Relaxed structures from a DFT study of interstitial C at the coincidence interface of NiAl(110) with N-terminated wurtzite AlN(000-1)

They can include metastable forms and reference structures, such as a clean host or a free molecule. Learned potentials proposed many of the starting structures, and made any amorphous part.

A slab (Al98CN44Ni54, net moment 2.7 μB), relaxed in r2SCAN with the first 38 atoms held:
197
Lattice="0 8.0993 0 -11.4542 0 0 0 0 35.66" pbc="T T F"
N -9.78 0.406 13.835
N -4.585 1.871 13.835
N -7.696 2.583 13.781
N -10.831 3.317 13.76
N -2.509 4.079 13.802
N -5.62 4.825 13.829
N -8.712 5.543 13.826
N -0.382 6.274 13.809
N -3.549 7.023 13.772
N -6.683 7.758 13.758
N -1.451 1.138 13.863
Al -2.155 5.847 14.304
Al -3.206 0.655 14.429
Al -6.334 1.389 14.372
Al -9.443 2.183 14.405
Al -10.458 5.036 14.375
Al -5.301 6.611 14.374
Al -1.115 2.923 14.454
Al -4.247 3.633 14.496
Al -7.349 4.309 14.469
Al -8.4 7.311 14.474
Al -0.059 8.02 14.504
Ni -9.267 3.592 16.743
Ni -6.362 7.704 16.664
Ni -3.523 7.71 16.779
Al -7.821 1.606 16.923
Al -4.938 1.633 16.898
Al -2.098 1.623 16.938
Ni -6.432 3.643 16.889
Ni -0.684 3.629 16.87
Ni -3.584 3.658 16.941
Ni -9.199 7.661 16.92
Al -10.706 1.596 16.952
Al -10.674 5.668 17.004
Al -7.819 5.661 16.959
Al -4.978 5.652 16.973
Al -2.094 5.662 17.019
Ni -0.631 7.693 16.954
C -4.78 0.074 6.245
N -5.774 0.988 6.238
N -3.452 0.526 6.469
N -9.487 2.191 6.496
N -4.228 3.769 6.545
N -7.313 4.496 6.492
N -2.054 5.814 6.534
N -5.109 6.834 6.466
N -8.458 7.359 6.53
N -1.201 2.83 6.554
N -10.479 5.072 6.645
N -0.113 8.06 6.625
Al -9.757 0.456 6.914
Al -1.573 1.102 6.902
Al -7.924 2.888 6.94
Al -10.892 3.264 6.917
Al -2.478 4.112 6.906
Al -5.592 4.899 6.876
Al -8.704 5.618 6.909
Al -4.512 2.094 7.01
Al -0.411 6.263 7.019
Al -6.798 7.731 6.989
Al -3.336 6.836 7.134
N -1.502 1.092 8.845
N -7.662 2.603 8.814
N -9.819 0.405 8.889
N -4.577 1.892 8.896
N -10.843 3.342 8.895
N -2.48 4.074 8.931
N -5.602 4.886 8.854
N -8.754 5.539 8.892
N -6.661 7.778 8.889
N -0.376 6.289 8.952
N -3.51 7.007 8.993
Al -6.316 1.433 9.421
Al -9.446 2.157 9.362
Al -1.135 2.871 9.386
Al -4.239 3.679 9.392
Al -7.338 4.392 9.361
Al -10.473 5.086 9.444
Al -8.442 7.312 9.377
Al -0.084 8.057 9.442
Al -3.218 0.693 9.463
Al -2.115 5.806 9.467
Al -5.286 6.595 9.453
N -6.326 1.45 11.335
N -9.437 2.177 11.308
N -1.128 2.893 11.332
N -4.259 3.664 11.339
N -7.356 4.386 11.316
N -8.425 7.334 11.324
N -3.207 0.725 11.373
N -10.477 5.115 11.369
N -2.144 5.857 11.39
N -5.298 6.606 11.36
N -0.088 8.085 11.367
Al -10.832 3.345 11.845
Al -6.687 7.788 11.849
Al -9.785 0.427 11.887
Al -1.457 1.162 11.93
Al -4.588 1.914 11.895
Al -7.706 2.635 11.857
Al -2.504 4.083 11.871
Al -5.626 4.84 11.894
Al -8.725 5.572 11.879
Al -0.389 6.313 11.886
Al -3.542 7.05 11.856
Ni -9.24 1.586 18.946
Ni -6.389 1.629 18.948
Al -10.67 3.628 18.892
Al -7.84 3.628 18.89
Al -4.98 3.64 18.932
Al -2.098 3.641 18.926
Al -10.669 7.684 18.941
Al -7.79 7.687 18.892
Al -4.976 7.698 18.853
Al -2.121 7.695 18.91
Ni -3.549 1.632 18.978
Ni -0.672 1.609 18.973
Ni -6.403 5.649 19.004
Ni -9.223 5.662 18.997
Ni -3.56 5.671 18.975
Ni -0.651 5.666 18.977
Ni -9.248 3.633 20.929
Ni -0.658 3.637 20.934
Ni -6.388 7.688 20.926
Ni -3.546 7.69 20.931
Al -10.68 1.612 20.96
Al -7.822 1.609 20.961
Al -4.969 1.613 20.965
Al -2.101 1.614 20.971
Ni -6.405 3.638 20.971
Ni -3.535 3.642 20.969
Al -10.68 5.66 20.985
Al -7.826 5.663 21
Al -4.965 5.666 20.987
Al -2.097 5.665 20.98
Ni -9.239 7.687 20.975
Ni -0.668 7.689 20.959
Ni -9.254 1.596 22.976
Ni -6.393 1.619 22.971
Ni -3.541 1.618 22.976
Ni -0.655 1.602 22.976
Al -10.679 3.636 22.98
Al -7.843 3.633 22.989
Al -4.972 3.637 22.993
Al -2.075 3.64 22.985
Ni -6.396 5.645 23.006
Ni -9.265 5.672 23.029
Ni -3.532 5.652 22.997
Ni -0.65 5.67 23.011
Al -10.682 7.685 22.992
Al -7.809 7.686 23
Al -4.972 7.686 22.987
Al -2.109 7.684 22.986
Al -10.679 1.642 25.008
Al -7.815 1.607 24.989
Al -4.985 1.622 25.012
Al -2.111 1.611 24.951
Ni -9.237 3.634 25.023
Ni -6.437 3.647 25.034
Ni -3.533 3.646 24.987
Ni -0.629 3.636 25.029
Al -7.821 5.673 25.018
Al -4.976 5.672 25.018
Al -2.094 5.677 24.999
Ni -9.261 7.686 25.034
Ni -3.569 7.693 25.028
Ni -0.629 7.687 25.016
Al -10.677 5.626 25.076
Ni -6.394 7.695 25.058
Ni -9.27 1.586 26.932
Ni -0.711 1.635 26.917
Ni -3.509 1.614 26.969
Ni -6.427 1.668 27.029
Al -4.937 3.662 26.974
Al -2.095 3.667 26.963
Ni -9.183 5.714 27.022
Ni -6.44 5.67 27.038
Ni -3.54 5.714 27.007
Ni -0.679 5.694 27.029
Al -2.088 7.706 26.977
Ni -10.608 3.663 27.11
Al -10.638 7.696 27.112
Al -7.828 7.742 27.11
Al -5.035 7.718 27.13
Al -7.941 3.566 27.151
Al -10.779 1.824 28.825
Ni -6.197 3.733 28.888
Ni -3.487 3.685 28.912
Ni -0.831 3.694 28.883
Ni -3.461 7.733 28.909
Ni -0.74 7.74 28.895
Al -4.913 1.663 29.024
Al -10.663 5.523 28.967
Al -7.891 5.432 29.06
Al -4.91 5.719 29.1
Al -2.112 1.65 29.152
Al -2.1 5.723 29.172

A slab (Al98N44Ni54, net moment 6.8 μB), relaxed in r2SCAN with the first 38 atoms held:
196
Lattice="0 8.0993 0 -11.4542 0 0 0 0 35.66" pbc="T T F"
N -9.78 0.406 13.835
N -4.585 1.871 13.835
N -7.696 2.583 13.781
N -10.831 3.317 13.76
N -2.509 4.079 13.802
N -5.62 4.825 13.829
N -8.712 5.543 13.826
N -0.382 6.274 13.809
N -3.549 7.023 13.772
N -6.683 7.758 13.758
N -1.451 1.138 13.863
Al -2.155 5.847 14.304
Al -3.206 0.655 14.429
Al -6.334 1.389 14.372
Al -9.443 2.183 14.405
Al -10.458 5.036 14.375
Al -5.301 6.611 14.374
Al -1.115 2.923 14.454
Al -4.247 3.633 14.496
Al -7.349 4.309 14.469
Al -8.4 7.311 14.474
Al -0.059 8.02 14.504
Ni -9.267 3.592 16.743
Ni -6.362 7.704 16.664
Ni -3.523 7.71 16.779
Al -7.821 1.606 16.923
Al -4.938 1.633 16.898
Al -2.098 1.623 16.938
Ni -6.432 3.643 16.889
Ni -0.684 3.629 16.87
Ni -3.584 3.658 16.941
Ni -9.199 7.661 16.92
Al -10.706 1.596 16.952
Al -10.674 5.668 17.004
Al -7.819 5.661 16.959
Al -4.978 5.652 16.973
Al -2.094 5.662 17.019
Ni -0.631 7.693 16.954
N -3.2 0.71 6.508
N -9.451 2.182 6.547
N -7.368 4.401 6.537
N -2.158 5.871 6.524
N -8.408 7.341 6.538
N -6.326 1.46 6.624
N -1.118 2.93 6.631
N -4.245 3.654 6.623
N -10.491 5.131 6.631
N -5.279 6.61 6.634
N -0.076 8.082 6.626
Al -9.73 0.433 6.921
Al -4.525 1.842 6.947
Al -7.747 2.673 6.923
Al -8.693 5.596 6.918
Al -3.473 7.067 6.909
Al -1.516 1.143 6.952
Al -10.779 3.324 6.97
Al -2.486 4.17 6.966
Al -5.67 4.822 6.962
Al -0.469 6.297 6.968
Al -6.714 7.774 6.965
N -9.8 0.394 8.892
N -1.436 1.136 8.896
N -4.586 1.885 8.892
N -7.687 2.595 8.898
N -10.839 3.358 8.91
N -2.499 4.064 8.908
N -5.603 4.82 8.898
N -8.751 5.542 8.893
N -0.397 6.296 8.914
N -3.542 7.026 8.907
N -6.647 7.762 8.907
Al -3.199 0.691 9.389
Al -6.321 1.427 9.429
Al -9.444 2.152 9.383
Al -1.121 2.891 9.439
Al -4.244 3.633 9.439
Al -7.365 4.364 9.39
Al -10.481 5.112 9.439
Al -2.16 5.843 9.393
Al -5.272 6.577 9.429
Al -8.421 7.31 9.384
Al -0.069 8.056 9.444
N -3.2 0.721 11.342
N -6.319 1.443 11.348
N -9.451 2.174 11.325
N -7.362 4.388 11.335
N -2.155 5.86 11.347
N -5.291 6.592 11.348
N -8.421 7.334 11.327
N -1.129 2.912 11.352
N -4.252 3.653 11.355
N -10.481 5.124 11.361
N -0.084 8.078 11.368
Al -3.542 7.055 11.844
Al -6.677 7.779 11.845
Al -9.785 0.422 11.896
Al -1.458 1.161 11.918
Al -4.579 1.896 11.896
Al -7.707 2.627 11.853
Al -10.829 3.354 11.855
Al -2.506 4.098 11.882
Al -5.627 4.836 11.898
Al -8.728 5.576 11.886
Al -0.403 6.313 11.88
Ni -9.24 1.586 18.946
Ni -6.389 1.629 18.948
Al -10.67 3.628 18.893
Al -7.84 3.628 18.891
Al -4.98 3.64 18.932
Al -2.098 3.641 18.926
Al -10.669 7.684 18.941
Al -7.79 7.687 18.892
Al -4.976 7.698 18.853
Al -2.121 7.695 18.911
Ni -3.549 1.632 18.978
Ni -0.672 1.609 18.973
Ni -6.403 5.649 19.004
Ni -9.223 5.662 18.997
Ni -3.56 5.671 18.975
Ni -0.651 5.666 18.977
Ni -9.248 3.633 20.929
Ni -0.658 3.637 20.934
Ni -6.388 7.688 20.926
Ni -3.546 7.69 20.931
Al -10.68 1.612 20.96
Al -7.822 1.609 20.961
Al -4.969 1.613 20.965
Al -2.101 1.614 20.971
Ni -6.405 3.638 20.971
Ni -3.535 3.642 20.97
Al -10.68 5.66 20.985
Al -7.826 5.662 21
Al -4.965 5.666 20.987
Al -2.097 5.665 20.98
Ni -9.239 7.687 20.975
Ni -0.668 7.689 20.959
Ni -9.254 1.596 22.976
Ni -6.393 1.619 22.971
Ni -3.541 1.618 22.976
Ni -0.655 1.601 22.976
Al -10.679 3.636 22.981
Al -7.843 3.633 22.989
Al -4.972 3.637 22.993
Al -2.075 3.64 22.985
Ni -6.396 5.645 23.005
Ni -9.265 5.671 23.029
Ni -3.532 5.652 22.997
Ni -0.65 5.67 23.011
Al -10.682 7.684 22.992
Al -7.809 7.686 22.999
Al -4.972 7.685 22.987
Al -2.109 7.683 22.986
Al -10.678 1.642 25.008
Al -7.815 1.606 24.989
Al -4.985 1.622 25.012
Al -2.111 1.61 24.951
Ni -9.237 3.634 25.023
Ni -6.437 3.646 25.034
Ni -3.533 3.646 24.987
Ni -0.629 3.635 25.029
Al -7.821 5.672 25.018
Al -4.976 5.671 25.018
Al -2.094 5.676 24.999
Ni -9.261 7.685 25.034
Ni -3.569 7.692 25.028
Ni -0.629 7.687 25.016
Al -10.677 5.626 25.076
Ni -6.394 7.694 25.058
Ni -9.27 1.585 26.932
Ni -0.711 1.635 26.917
Ni -3.509 1.613 26.969
Ni -6.427 1.667 27.029
Al -4.937 3.661 26.974
Al -2.095 3.666 26.963
Ni -9.184 5.713 27.022
Ni -6.44 5.669 27.038
Ni -3.54 5.713 27.007
Ni -0.679 5.693 27.029
Al -2.088 7.705 26.977
Ni -10.608 3.662 27.11
Al -10.638 7.695 27.112
Al -7.828 7.741 27.11
Al -5.035 7.717 27.13
Al -7.941 3.565 27.151
Al -10.779 1.822 28.825
Ni -6.197 3.732 28.889
Ni -3.488 3.684 28.912
Ni -0.831 3.693 28.883
Ni -3.461 7.732 28.909
Ni -0.74 7.739 28.894
Al -4.913 1.662 29.024
Al -10.663 5.521 28.967
Al -7.891 5.431 29.06
Al -4.91 5.718 29.1
Al -2.112 1.649 29.153
Al -2.1 5.722 29.172

A slab (Al98CN44Ni54, net moment 6.8 μB), relaxed in r2SCAN with the first 38 atoms held:
197
Lattice="0 8.0993 0 -11.4542 0 0 0 0 35.66" pbc="T T F"
N -9.78 0.406 13.835
N -4.585 1.871 13.835
N -7.696 2.583 13.781
N -10.831 3.317 13.76
N -2.509 4.079 13.802
N -5.62 4.825 13.829
N -8.712 5.543 13.826
N -0.382 6.274 13.809
N -3.549 7.023 13.772
N -6.683 7.758 13.758
N -1.451 1.138 13.863
Al -2.155 5.847 14.304
Al -3.206 0.655 14.429
Al -6.334 1.389 14.372
Al -9.443 2.183 14.405
Al -10.458 5.036 14.375
Al -5.301 6.611 14.374
Al -1.115 2.923 14.454
Al -4.247 3.633 14.496
Al -7.349 4.309 14.469
Al -8.4 7.311 14.474
Al -0.059 8.02 14.504
Ni -9.267 3.592 16.743
Ni -6.362 7.704 16.664
Ni -3.523 7.71 16.779
Al -7.821 1.606 16.923
Al -4.938 1.633 16.898
Al -2.098 1.623 16.938
Ni -6.432 3.643 16.889
Ni -0.684 3.629 16.87
Ni -3.584 3.658 16.941
Ni -9.199 7.661 16.92
Al -10.706 1.596 16.952
Al -10.674 5.668 17.004
Al -7.819 5.661 16.959
Al -4.978 5.652 16.973
Al -2.094 5.662 17.019
Ni -0.631 7.693 16.954
N -6.326 1.444 6.546
N -4.243 3.665 6.542
N -10.492 5.133 6.515
N -0.078 8.073 6.501
N -3.202 0.723 6.623
N -9.449 2.194 6.629
N -1.124 2.918 6.631
N -7.367 4.394 6.619
N -2.156 5.873 6.639
N -5.283 6.605 6.552
N -8.406 7.347 6.626
Al -9.849 0.407 6.948
Al -1.403 1.105 6.947
Al -4.621 1.936 6.921
Al -5.57 4.859 6.92
Al -0.351 6.331 6.904
Al -6.606 7.797 6.928
Al -7.655 2.587 6.961
Al -10.818 3.434 6.965
Al -2.547 4.088 6.974
Al -8.801 5.559 6.952
Al -3.589 7.039 6.976
N -9.772 0.4 8.892
N -1.465 1.147 8.892
N -4.56 1.859 8.894
N -7.714 2.622 8.901
N -10.828 3.327 8.91
N -2.482 4.087 8.912
N -5.63 4.804 8.892
N -8.729 5.556 8.896
N -0.418 6.29 8.902
N -3.518 7.028 8.92
N -6.675 7.759 8.903
Al -3.197 0.696 9.441
Al -6.317 1.422 9.38
Al -9.447 2.153 9.433
Al -1.121 2.892 9.439
Al -4.247 3.627 9.395
Al -7.362 4.376 9.435
Al -10.489 5.109 9.389
Al -2.142 5.844 9.442
Al -5.292 6.57 9.381
Al -8.406 7.314 9.431
Al -0.08 8.052 9.394
N -6.322 1.446 11.326
N -9.449 2.172 11.346
N -4.25 3.654 11.337
N -10.48 5.123 11.338
N -5.29 6.594 11.326
N -8.425 7.332 11.349
N -0.082 8.081 11.344
N -3.198 0.718 11.366
N -1.13 2.911 11.353
N -7.366 4.388 11.355
N -2.156 5.861 11.37
Al -6.671 7.783 11.837
Al -9.792 0.419 11.903
Al -1.453 1.159 11.92
Al -4.585 1.901 11.886
Al -7.701 2.623 11.862
Al -10.831 3.36 11.855
Al -2.51 4.093 11.883
Al -5.62 4.838 11.889
Al -8.735 5.574 11.894
Al -0.396 6.315 11.871
Al -3.549 7.051 11.851
Ni -9.239 1.585 18.947
Ni -6.388 1.629 18.949
Al -10.67 3.628 18.893
Al -7.84 3.628 18.893
Al -4.98 3.64 18.934
Al -2.097 3.641 18.925
Al -10.669 7.684 18.939
Al -7.788 7.687 18.892
Al -4.976 7.698 18.854
Al -2.122 7.695 18.909
Ni -3.55 1.632 18.978
Ni -0.671 1.608 18.974
Ni -6.402 5.649 19.004
Ni -9.223 5.661 18.994
Ni -3.56 5.671 18.974
Ni -0.651 5.666 18.976
Ni -9.251 3.633 20.931
Ni -0.658 3.636 20.934
Ni -6.387 7.689 20.929
Ni -3.545 7.69 20.93
Al -10.68 1.613 20.962
Al -7.823 1.61 20.964
Al -4.966 1.614 20.968
Al -2.102 1.614 20.971
Ni -6.404 3.638 20.975
Ni -3.531 3.642 20.974
Al -10.681 5.659 20.984
Al -7.827 5.662 20.999
Al -4.964 5.666 20.988
Al -2.095 5.665 20.979
Ni -9.239 7.688 20.968
Ni -0.67 7.689 20.957
Ni -9.264 1.597 22.983
Ni -6.391 1.622 22.971
Ni -3.531 1.615 22.987
Ni -0.659 1.604 22.978
Al -10.683 3.638 22.984
Al -7.851 3.634 22.99
Al -4.965 3.637 22.994
Al -2.07 3.641 22.988
Ni -6.396 5.644 23.006
Ni -9.271 5.674 23.026
Ni -3.523 5.653 22.998
Ni -0.652 5.673 23.012
Al -10.685 7.685 22.987
Al -7.813 7.687 22.992
Al -4.968 7.686 22.983
Al -2.104 7.685 22.986
Al -10.69 1.643 25.016
Al -7.817 1.607 24.983
Al -4.981 1.62 25.006
Al -2.091 1.611 24.978
Ni -9.253 3.628 25.034
Ni -6.438 3.648 25.021
Ni -3.513 3.643 24.993
Ni -0.633 3.639 25.038
Al -7.827 5.67 25.008
Al -4.971 5.671 25.009
Al -2.084 5.675 25.015
Ni -9.269 7.683 25.019
Ni -6.397 7.693 25.041
Ni -3.554 7.692 25.02
Ni -0.627 7.687 25.01
Al -10.68 5.624 25.081
Ni -9.257 1.57 26.912
Ni -3.521 1.608 26.967
Ni -0.678 1.619 26.968
Ni -6.426 1.667 27.02
Al -4.938 3.659 26.959
Al -2.084 3.659 26.989
Ni -9.169 5.746 27.007
Ni -6.443 5.663 27.017
Ni -3.549 5.713 27
Al -2.085 7.705 26.986
Al -7.926 3.567 27.121
Ni -0.662 5.704 27.057
Al -10.636 7.701 27.105
Al -7.82 7.749 27.104
Al -5.04 7.712 27.105
Ni -10.591 3.676 27.216
Ni -6.205 3.727 28.871
Ni -3.528 3.682 28.913
Ni -3.501 7.735 28.896
Ni -0.714 7.727 28.919
Al -10.724 1.682 28.96
Al -4.938 1.653 29.022
Ni -0.957 3.702 29.013
Al -7.887 5.425 29.039
Al -2.146 1.613 29.134
C -10.576 3.643 29.102
Al -10.632 5.649 29.065
Al -4.934 5.72 29.099
Al -2.155 5.761 29.168

A slab (Al98CN44Ni54, net moment 6.8 μB), relaxed in r2SCAN with the first 38 atoms held:
197
Lattice="0 8.0993 0 -11.4542 0 0 0 0 35.66" pbc="T T F"
N -9.78 0.406 13.835
N -4.585 1.871 13.835
N -7.696 2.583 13.781
N -10.831 3.317 13.76
N -2.509 4.079 13.802
N -5.62 4.825 13.829
N -8.712 5.543 13.826
N -0.382 6.274 13.809
N -3.549 7.023 13.772
N -6.683 7.758 13.758
N -1.451 1.138 13.863
Al -2.155 5.847 14.304
Al -3.206 0.655 14.429
Al -6.334 1.389 14.372
Al -9.443 2.183 14.405
Al -10.458 5.036 14.375
Al -5.301 6.611 14.374
Al -1.115 2.923 14.454
Al -4.247 3.633 14.496
Al -7.349 4.309 14.469
Al -8.4 7.311 14.474
Al -0.059 8.02 14.504
Ni -9.267 3.592 16.743
Ni -6.362 7.704 16.664
Ni -3.523 7.71 16.779
Al -7.821 1.606 16.923
Al -4.938 1.633 16.898
Al -2.098 1.623 16.938
Ni -6.432 3.643 16.889
Ni -0.684 3.629 16.87
Ni -3.584 3.658 16.941
Ni -9.199 7.661 16.92
Al -10.706 1.596 16.952
Al -10.674 5.668 17.004
Al -7.819 5.661 16.959
Al -4.978 5.652 16.973
Al -2.094 5.662 17.019
Ni -0.631 7.693 16.954
N -6.326 1.444 6.546
N -4.243 3.665 6.541
N -10.491 5.133 6.515
N -0.078 8.073 6.5
N -3.202 0.723 6.624
N -9.449 2.194 6.629
N -1.124 2.918 6.631
N -7.367 4.394 6.619
N -2.156 5.873 6.639
N -5.283 6.605 6.552
N -8.406 7.347 6.626
Al -9.85 0.407 6.948
Al -1.402 1.105 6.947
Al -4.621 1.936 6.921
Al -5.57 4.859 6.919
Al -0.35 6.331 6.904
Al -6.606 7.796 6.928
Al -7.655 2.588 6.962
Al -10.818 3.434 6.965
Al -2.547 4.087 6.974
Al -8.801 5.559 6.952
Al -3.589 7.039 6.976
N -9.772 0.4 8.892
N -1.465 1.147 8.892
N -4.56 1.859 8.895
N -7.714 2.622 8.901
N -10.828 3.327 8.91
N -2.482 4.087 8.911
N -5.63 4.804 8.892
N -8.729 5.556 8.896
N -0.418 6.29 8.902
N -3.518 7.028 8.92
N -6.676 7.759 8.903
Al -3.197 0.696 9.441
Al -6.317 1.422 9.38
Al -9.447 2.153 9.433
Al -1.122 2.893 9.439
Al -4.247 3.627 9.395
Al -7.361 4.376 9.434
Al -10.489 5.109 9.389
Al -2.142 5.844 9.442
Al -5.292 6.57 9.38
Al -8.406 7.315 9.431
Al -0.08 8.052 9.394
N -6.322 1.446 11.326
N -9.449 2.172 11.346
N -4.25 3.654 11.337
N -10.48 5.123 11.338
N -5.29 6.594 11.326
N -8.425 7.333 11.349
N -0.082 8.081 11.344
N -3.198 0.718 11.366
N -1.13 2.911 11.353
N -7.366 4.388 11.355
N -2.156 5.861 11.37
Al -6.671 7.783 11.837
Al -9.792 0.42 11.904
Al -1.453 1.159 11.92
Al -4.584 1.901 11.886
Al -7.701 2.623 11.862
Al -10.831 3.36 11.855
Al -2.51 4.093 11.883
Al -5.62 4.839 11.889
Al -8.735 5.574 11.894
Al -0.396 6.316 11.871
Al -3.549 7.052 11.851
Al -10.672 3.622 18.888
Al -7.838 3.622 18.887
Al -4.978 3.636 18.93
Al -2.1 3.636 18.921
Al -10.669 7.682 18.947
Al -7.79 7.685 18.901
Al -4.977 7.698 18.858
Al -2.121 7.694 18.912
Ni -9.24 1.579 18.959
Ni -6.386 1.625 18.957
Ni -3.549 1.628 18.985
Ni -0.674 1.602 18.984
Ni -6.402 5.646 18.998
Ni -9.221 5.654 18.982
Ni -3.561 5.67 18.967
Ni -0.652 5.662 18.965
Ni -9.251 3.627 20.91
Ni -0.668 3.632 20.923
Ni -6.382 7.69 20.948
Ni -3.544 7.692 20.936
Al -10.689 1.607 20.977
Al -7.823 1.605 20.974
Al -4.962 1.61 20.983
Al -2.1 1.609 20.99
Ni -6.394 3.633 20.961
Ni -3.531 3.638 20.967
Al -10.683 5.659 20.965
Al -7.82 5.663 20.987
Al -4.961 5.666 20.979
Al -2.103 5.664 20.967
Ni -9.242 7.685 20.998
Ni -0.675 7.681 20.974
Al -10.7 3.643 22.94
Al -7.834 3.637 22.948
Ni -9.272 1.608 23.008
Ni -6.389 1.624 22.993
Ni -3.525 1.615 23.021
Ni -0.664 1.608 23.035
Al -4.946 3.632 22.987
Al -2.089 3.637 22.981
Ni -6.375 5.647 22.993
Ni -9.268 5.689 22.983
Ni -3.53 5.663 22.989
Ni -0.668 5.681 22.974
Al -10.689 7.693 23.005
Al -7.809 7.69 23.013
Al -4.968 7.686 23.004
Al -2.109 7.691 23.001
Ni -9.258 3.64 24.876
Al -7.845 1.587 25.015
Al -4.995 1.588 25.036
Ni -6.404 3.619 24.964
Ni -3.508 3.6 25.029
Ni -0.669 3.657 24.971
Al -10.675 5.627 25.034
Al -4.962 5.645 25.027
Al -7.823 5.669 24.978
Al -2.107 5.661 24.989
Ni -3.556 7.688 25.043
Ni -0.629 7.693 25.024
Al -2.059 1.59 25.057
Al -10.692 1.658 25.088
Ni -9.278 7.687 25.052
Ni -6.401 7.668 25.082
Al -7.883 3.621 26.871
Ni -3.556 1.546 26.992
Al -2.027 3.539 27.028
Al -4.97 3.583 26.997
Ni -10.567 3.681 26.985
Ni -6.439 5.605 27.043
Ni -3.515 5.601 27.014
Ni -0.704 5.608 26.965
Ni -9.18 5.715 27.001
Al -2.092 7.656 26.993
Ni -9.282 1.525 27.103
Ni -6.494 1.596 27.071
Al -10.668 7.59 27.128
Al -5.03 7.634 27.14
Al -7.831 7.677 27.129
Ni -0.416 1.52 27.314
C -10.53 2.415 28.367
Ni -0.631 3.366 28.934
Ni -6.398 3.534 28.902
Ni -3.517 3.511 28.911
Al -10.716 5.457 28.937
Ni -0.847 7.446 28.915
Ni -3.492 7.551 28.93
Al -7.955 5.314 29.026
Al -4.945 1.523 29.054
Al -2.152 1.458 29.142
Al -4.942 5.537 29.076
Al -8.653 2.615 29.173
Al -2.095 5.465 29.168
